| Formula | Theory | Remark | SD of the minimum one-step O₂ hopping barrier across sites bordering voids (charge state 0) [eV] |
|---|---|---|---|
| interstitial O₂ molecule in InGaZnO₄ (amorphous, 270 K/ps cooling) | DFT-HSE06 | a learned potential made the glass; not checked against measurements; it may sooner change its charge at most sites; a lower hop is often missed; one hop doesn't show how mobile it is | 1.52 |